First-principles data

Calculations on tetragonal In4La5Y (P4/mmm, no. 123) with DFT-r2SCAN yield a formation energy of -0.50 eV per atom.
With DFT-r2SCAN, we obtain for tetragonal Fe2PdPt9 (P4/mmm, no. 123) a sizes of spin moments (with spin-orbit coupling, Fe) of 3.53 μB and a net spin moment (with spin-orbit coupling) of 9.67 μB per formula unit.
With r²SCAN+U+rVV10, we obtain for tetragonal AgI4MnTl (I-4, no. 82) a hole mass (in the ab plane) of 3.1 m_e and a hole mass (along c) of 29 m_e.
With r²SCAN + SOC, we obtain for monoclinic Ce2K2MgSe6 (C2/m, no. 12) a valence spin splitting of 0.00 meV, a valence spin splitting coefficient α of 0.00 eV Å, a conduction spin splitting of 0.00 meV and a conduction spin splitting coefficient α of 0.00 eV Å.
Calculations on rhombohedral AgBaZn2 (R3m, no. 160) with DFT-r2SCAN yield a states at the Fermi level per eV per atom of its element (Ba 5d) of 0.88, a states at the Fermi level per eV per atom of its element (Ag 4d) of 0.043 and a states at the Fermi level per eV per atom of its element (Zn 3d) of 0.006.
Calculations on orthorhombic YZn10Zr (Pmmm, no. 47) with DFT-r2SCAN yield an interband ε2 (3 eV) of 19 and an interband ε2 (5 eV) of 9.9.
Calculations on cubic Al12AuY4 (Im-3m, no. 229) with DFT-r2SCAN yield a states at the Fermi level per eV per atom of its element (Y 4d) of 0.52, a states at the Fermi level per eV per atom of its element (Au 5d) of 0.080 and a states at the Fermi level per eV per atom of its element (Al 3p) of 0.18.
Calculations on Ba4CaMg (P4/mmm) with DFT-r2SCAN yield a formation energy of -0.01 eV per atom.
Calculations on LaMg3Ni (P21/m) with DFT-r2SCAN yield a calculated band gap of 0.00 eV.
With DFT-r2SCAN, we obtain for monoclinic AgSn4Sr (P21/m, no. 11) a reflectance (450 nm) of 69 %, a reflectance (550 nm) of 72 %, a reflectance (633 nm) of 74 % and a reflectance (650 nm) of 74 %.
Calculations on monoclinic C2Nb4NiS4 (P2/m, no. 10) with DFT-r2SCAN yield a net magnetic moment of 0.00 μB per atom.
Calculations on monoclinic B2H2In2Na2O18P4 (P21/c, no. 14) with DFT-r2SCAN yield a quadrupole coupling size (In) of 21.5 MHz, a highest NQR line (In) of 3.29 MHz, a field gradient Vzz (H) of 4.07 ×10²¹ V/m², a field gradient's asymmetry (H) of 0.12, a quadrupole coupling size (H) of 0.281 MHz and a highest NQR line (H) of 0.219 MHz.
With DFT-r2SCAN, we obtain for MgIrPdZn (F-43m) a states at the Fermi level of 0.32 per eV per atom.
With r²SCAN+rVV10, we obtain for rhombohedral BiPt4Te8 (R-3m, no. 166) an absorption of a small sphere in water (400 to 700 nm) of 21 μm²/μm³ and an absorption of a small sphere in water (700 to 1350 nm) of 5.7 μm²/μm³.
With r²SCAN+rVV10, we obtain for triclinic C12H23NO6 (P1, no. 1) a shear modulus of 5.6 GPa, a Young's modulus of 14.7 GPa, a Poisson ratio of 0.30, a density of 1.31 g/cm³, a hydrostatic bulk modulus of 12.2 GPa and a universal anisotropy index of 1.6.
With DFT-r2SCAN, we obtain for monoclinic Rh5RuV6 (P2/m, no. 10) a plasma frequency of 3.39 eV, a rms Fermi velocity of 3.06 ×10⁵ m/s, a resistivity times mean free path of 14.9 ×10⁻¹⁶ Ω m², a lowest plasma frequency of 2.59 eV, a highest plasma frequency of 4.00 eV and a resistivity times mean free path along best axis of 11.1 ×10⁻¹⁶ Ω m².